Computed values

CaNiAsN (space group P4/nmm); hybrid DFT (HSE06); calculated bandgap 0.00 eV
KHCl<sub>2</sub> (space group C2/c); r2SCAN+D3(BJ)-ATM; average high-frequency dielectric constant 2.274; mean long-wavelength refractive index 1.508